gold gallium oxide AuGaO₂ (P6₃/mmc) | r²SCAN | theoretical density: 10.31 g/cc | energy relative to the most stable decomposition products: 3 meV/atom | cohesive energy (E_coh): 4.32 eV per atom
Ba4Mg(CN2)4F2 (P21/c) | r²SCAN | theoretical density: 4.47 g/cc | energy relative to the most stable decomposition products: -26 meV/atom | cohesive energy (E_coh): 5.67 eV per atom
GdZrF7 (P21) | r2SCAN+rVV10 | volume: 15.5 A^3/atom
Nb-Mo-Rh compound Nb₆Mo₅Rh (Immm) | r²SCAN | calculated band gap: 0.00 eV
beta-Y₅Mg₂₄ | r²SCAN | theoretical density: 2.39 g/cc | energy relative to the most stable decomposition products: 10 meV/atom | cohesive energy (E_coh): 2.19 eV per atom | DOS at E_F: 0.62 per eV per atom
Fe-Co compound FeCo₂ (P4/mmm) | r²SCAN | elastic shear modulus: 115 GPa | modulus of elasticity: 289 GPa
calcium bismuth indium oxide Ca₂BiInO₆ (R3) | AFQMC on cohesion (against r2SCAN) | ΔE_coh (AFQMC − DFT): -0.07 eV per atom
MnCo3Ga4 (P4/mmm) | r²SCAN | maximum atomic magnetic moment μ_max: 3.19 μB | saturation magnetization: 0.26 T | absolute DOS spin polarization at E_F: 18 % | energy change from FM to the most stable non-FM ordering: 11 meV per magnetic atom
zinc-blende gallium bismide (F-43m) | r2SCAN+D4 | theoretical density: 7.32 g/cc | energy relative to the most stable decomposition products: -3 meV/atom | DOS at E_F: 0.05 per eV per atom
defect chalcopyrite mercury selenogallate (I-4) | r²SCAN | theoretical density: 5.95 g/cc | energy relative to the most stable decomposition products: -31 meV/atom | cohesive energy (E_coh): 2.93 eV per atom [lab value: density = 6.18 g/cm³ (defect chalcopyrite)]
cubic perovskite BaMoO₃ (Pm-3m) | PBEsol+DMFT at 600 K | relative DMFT spectral weight of the magnetic ions at the poorer gap edge (taken as 0 for no gap or a gap set by a wide band): 0.00 %
niobium selenide Nb₅Se₂ (I4/mmm) | optB86b-vdW | volume: 18.8 A^3/atom
Sn2H3CPO3Cl2 (P-1) | TASK | TASK-calculated energy separation between the lowest direct gap and the fundamental gap: 0.09 eV
hafnium oxide Hf₄O (Cmce) | r²SCAN | volume: 18.2 A^3/atom
lithium metaborate (P2₁/c) | AFQMC on cohesion (against r2SCAN) | ΔE_coh (AFQMC − DFT): -0.03 eV per atom
lead magnesium gallium nitride PbMgGa₂N₄ (I-42m) | r²SCAN | volume: 13.1 A^3/atom
scandium iridium oxide ScIrO₄ (P2₁/c), (1 0 0) facet | r²SCAN | surface energy: 1.15 J/m²
Er2Co2Al (Immm) | r²SCAN | volume: 18.0 A^3/atom
Tb-Fe-Al compound TbFe₄Al₈ (I4/mmm) | r²SCAN | incompressibility: 119 GPa
Cd₂GeSiP₄ (I-4) | r²SCAN | volume: 21.8 A^3/atom
yttrium rhodium boride YRh₄B₄ (P4₂/nmc) | r²SCAN | theoretical density: 8.64 g/cc | energy relative to the most stable decomposition products: 19 meV/atom | cohesive energy (E_coh): 6.27 eV per atom | DOS at E_F: 0.47 per eV per atom
PdSbO₄ (I4₁md) | HSE06 | calculated band gap: 0.00 eV
tin selenide Sn₅Se₆ (C2/m), non-spin-polarized | r2SCAN+rVV10 | enthalpy of formation: -0.40 eV per atom
cupric chromite (I4₁/amd) | HSE06 | calculated band gap: 2.23 eV